Calculations on a (1 1 1)-oriented L12 Ni3Al surface (outermost layer Ni3Al, subsurface Ni3Al) with r2SCAN yield an azimuthally averaged tensile surface stress of 2.0 N/m.
Calculations on a (0001)-oriented NiAs-type CrTe surface (outermost layer half a plane of Te, subsurface Cr) with r2SCAN yield an azimuthally averaged tensile surface stress of 0.5 N/m.
Calculations on a (1 0 0)-oriented tetragonal Mg4CuGa surface (#97) (outermost layer half a plane of CuGa, subsurface 2 Mg) with r2SCAN yield an azimuthally averaged tensile surface stress of 0.4 N/m.
Calculations on a (10-11)-oriented CdI2-type MgI2 surface (outermost layer I, subsurface Mg) with r2SCAN+rVV10 yield an azimuthally averaged tensile surface stress of 0.2 N/m.
With r2SCAN, we obtain for a (10-10)-oriented hexagonal TaB2 surface (outermost layer half a plane of Ta, subsurface B) an azimuthally averaged tensile surface stress of 3.8 N/m.
Calculations on a (11-20)-oriented hexagonal KMo3Te3 surface (#176) (outermost layer Te, subsurface Te and Mo) with r2SCAN+rVV10 yield an azimuthally averaged tensile surface stress of 0.1 N/m.
With r2SCAN, we obtain for a (1 1 0)-oriented monoclinic Sm5Ir2 surface (#15) (outermost layer Sm, subsurface Ir) an azimuthally averaged tensile surface stress of 0.6 N/m.
With r2SCAN, we obtain for a (1 1 0)-oriented monoclinic Ca3Al2As4 surface (#15) (outermost layer Ca, subsurface As) an azimuthally averaged tensile surface stress of 0.3 N/m.
Calculations on a (1 1 1)-oriented NaCl-type SnSb surface (outermost layer half a plane of Sn, subsurface Sb) with r2SCAN+rVV10 yield an azimuthally averaged tensile surface stress of 0.8 N/m.
Calculations on a (0 1 1)-oriented orthorhombic Nb3B4 surface (#71) (outermost layer half a plane of Nb, subsurface Nb and B) with r2SCAN yield an azimuthally averaged tensile surface stress of 3.5 N/m.
Calculations on the (100) surface of marcasite FeTe2 (Pnnm) (ending in half a plane of Fe over Te) with r2SCAN yield an azimuthally averaged tensile surface stress of 0.9 N/m.
Calculations on a (0 1 0)-oriented orthorhombic Sr3Hf2O7 surface (#68) (outermost layer O, subsurface Sr) with r2SCAN yield an azimuthally averaged tensile surface stress of 2.0 N/m.
With r2SCAN, we obtain for a (1 1 0)-oriented tetragonal Hf2Pt3 surface (#139) (outermost layer Hf2Pt3, subsurface Hf2Pt3) an azimuthally averaged tensile surface stress of 2.3 N/m.
With r2SCAN, we obtain for a (0001)-oriented hexagonal MoRu3 surface (#194) (outermost layer MoRu3, subsurface MoRu3) an azimuthally averaged tensile surface stress of 2.7 N/m.
Calculations on the (100) surface of BaBiO3 (Pm-3m) (ending in half a plane of BiO2 over BaO) with r2SCAN yield an azimuthally averaged tensile surface stress of 1.6 N/m.
Calculations on a (1 0 0)-oriented orthorhombic RbF·H2O surface (#62) (outermost layer Rb, subsurface F) with r2SCAN yield an azimuthally averaged tensile surface stress of -0.1 N/m.
With r2SCAN, we obtain for a (0001)-oriented rhombohedral Fe2Co2Ge surface (#166) (outermost layer half a plane of Ge, subsurface Co) an azimuthally averaged tensile surface stress of 1.5 N/m.
With r2SCAN, we obtain for the (010) surface of CaPdIn2 (Cmcm) (ending in Ca over 2 In) an azimuthally averaged tensile surface stress of 0.4 N/m.
With r2SCAN, we obtain for a (0 0 1)-oriented monoclinic Bi2GaO5 surface (#15) (outermost layer Ga, subsurface O) an azimuthally averaged tensile surface stress of -0.4 N/m.
With r2SCAN, we obtain for the (001) surface of Zr3Co (Cmcm) (ending in Zr over ZrCo) an azimuthally averaged tensile surface stress of -0.1 N/m.
With r2SCAN, we obtain for the (11-20) surface of Bi3(TeO6)(BO3) (P63) (ending in Bi over Bi and 2 O) an azimuthally averaged tensile surface stress of 1.5 N/m.
Calculations on a (1 0 0)-oriented orthorhombic Ca2PdPtSn4 surface (#38) (outermost layer half a plane of CaPd, subsurface Sn) with r2SCAN yield an azimuthally averaged tensile surface stress of 0.8 N/m.
Calculations on the (100) surface of SnTa2O6 (C2/c) (ending in half a plane of Sn over O) with r2SCAN yield an azimuthally averaged tensile surface stress of -0.2 N/m.
With r2SCAN, we obtain for the (001) surface of Ba2Pd(AsO4)2 (C2/m) (ending in O over O and Ba) an azimuthally averaged tensile surface stress of 0.7 N/m.